hybrid DFT (HSE06) gives the pyrite-type SiN₂ (110) surface (6.3 Å film) an electron affinity of 4.54 eV.
hybrid DFT (HSE06) gives Sn_Ge in orthorhombic GeS (1 in 16) a calculated widest gap near the Fermi level of 1.675 eV and a calculated gap between filled and empty levels of 1.675 eV. In the lab, undoped GeS (Pnma) shows a band gap of 1.6 eV.
DFT (r2SCAN) predicts that Co₄Pd₃ (P3m1) has a lattice constant a of 2.651 Å and a lattice constant c of 29.46 Å.
PBEsol+DMFT gives Cu_Te (6-fold site) in Te₄O₉ (R-3) (1 in 8) a largest lasting moment of a d shell in the paramagnet of 0.000 μB and a largest instantaneous moment of a d shell of 0.869 μB.
DFT (LDA) gives the ordered In₀.₂₅Al₀.₇₅Sb (010) surface (Cm) (6.6 Å film) an electron affinity of 4.78 eV.
r2SCAN+rVV10 gives ordered Sn₀.₃₇₅Ge₀.₆₂₅Se (Cm) a mean distance from Sn to its 3 nearest neighbours of 2.772 Å and a mean distance from Ge to its 3 nearest neighbours of 2.568 Å.
DFT (r2SCAN) gives Hf3Ti3Ge2Si (P-62m) a volume of 17.5 Å³/atom.
DFT (r2SCAN) predicts that Bi_Sn (site 2 of 2) in CdSn₃Se₄ (P4/mmm) (1 in 12) has a density of states within about 0.4 eV of the Fermi level of 0.175 states/eV per atom.
hybrid DFT (HSE06) predicts that the ordered W₀.₅Mo₀.₅ (100) surface (P4/nmm) (4.4 Å film) (remark: doubtful: it includes the strain energy of another functional's geometry) has a surface energy of 3.33 J/m2.
DFT-PBEsol predicts that Bi_Te in MnTe (I-4m2) (1 in 16) (remark: doubtful) has a net spin moment of the cell of 0.230 μB and a largest spin moment on one atom of 4.109 μB.
OFR2 gives Hf₂MoPtSi₂ (Pmn2₁) a density of states within about 0.4 eV of the Fermi level of 0.547 states/eV per atom.
PET-MAD-S 1.6+D3(BJ) (machine-learned potential) predicts that Te_P (site 5 of 8) in ordered In₀.₆₂₅Ga₀.₃₇₅P (Cm) (1 in 24) has a substitution energy of 0.36 eV.
DFT (r2SCAN) gives Ir₄Rh₄Zn₄Al₃In (P-42m) a density of 12.34 g/cm³, a mean distance to the nearest neighbour of 2.586 Å, a lattice constant a of 6.015 Å, a lattice constant c of 6.092 Å, a mean distance from Al to its 8 nearest neighbours of 2.591 Å and a mean distance from In to its 8 nearest neighbours of 2.670 Å.
r2SCAN+SOC gives Zr₆In₂N (Fm-3m) (remark: doubtful: it includes the strain energy of another functional's geometry) a formation energy of -0.65 eV/atom.
N12 predicts that the (311) surface of PtIn2 (Fm-3m) (9.6 Å film) has a density of states within about 0.2 eV of the Fermi level of 0.543 states/eV per atom.
DFT (LDA) gives MoCo2Al (Fm-3m) a density of states within about 0.4 eV of the Fermi level of 1.184 states/eV per atom, a spin polarisation near the Fermi level of -13.72 % and a largest spin moment on one atom of 0.871 μB.
r2SCAN+D3(BJ) gives ordered Cd₀.₂₅Zn₀.₇₅O (I-42m) a hole mass (harmonic mean over directions) of 0.395 m_e.
hybrid DFT (HSE06) predicts that Na2PbGeCl6 (R3) has a volume of 30.0 Å³/atom.
DFT (r2SCAN) predicts that the NbNiSn (110) surface (F-43m) (10.5 Å film) has a work function of 4.61 eV.
WC gives Pb3STeSe (C2) (remark: doubtful: it includes the strain energy of another functional's geometry) an energy of mixing from Pb3SSe2 and Pb3STe2 in the C2/m structure of 11.49 meV/atom.
DFT-PBEsol gives Pt3Pd (P63/mmc) a density of states within about 0.2 eV of the Fermi level of 1.867 states/eV per atom.
SevenNet-0 (machine-learned potential) predicts that Mg_Ti (site 2 of 2) in Ti₄InC₂P (P-6m2) (1 in 16) has a substitution energy of 1.96 eV.
vdW-DF3-opt2 gives the Sc₃Zr₂N₄ (10-11) surface (R-3m) (11.0 Å film) a work function of 3.85 eV.
hybrid DFT (HSE06) gives TiMoAlN (P-3m1) a density of states within about 0.4 eV of the Fermi level of 0.452 states/eV per atom.
MACE-MPA-0 (machine-learned potential) predicts that the CuGa₂AsSe₂ (010) surface (Cmc2₁) (10.3 Å film) has a surface energy of 0.27 J/m2.
DFT (r2SCAN) gives LaScTiRuO6 (R3) a volume of 12.3 Å³/atom.
HISS+SOC gives the RaCa₂Sb₂ (10-11) surface (P-3m1) (11.9 Å film) (remark: doubtful: it includes the strain energy of another functional's geometry) a surface energy of 0.39 J/m2.
optB88-vdW gives Te_Se (site 4 of 7) in HfSn₃SSe₇ (P3m1) (1 in 21) (remark: doubtful: it includes the strain energy of another functional's geometry) a substitution energy of 0.55 eV.
DFT (LDA) predicts that Zn substituting for Ga (6-fold site) in Ni6Ga8Al (R-3) (1 in 16) has a density of states within about 0.4 eV of the Fermi level of 0.296 states/eV per atom.
DFT-PBEsol gives a neutral Zr vacancy in NiZrF6 (R-3) (32-atom cell) (remark: doubtful) a calculated widest gap near the Fermi level of 0.261 eV.
hybrid DFT (HSE06) gives In substituting for Sn in Ca2Pt2Sn (C2/m) (1 in 6) a density of states within about 0.4 eV of the Fermi level of 0.354 states/eV per atom.
DFT-PBEsol gives neutral In_Rh in YRhPdIn (F-43m) (32-atom cell) a density of states within about 0.4 eV of the Fermi level of 0.555 states/eV per atom.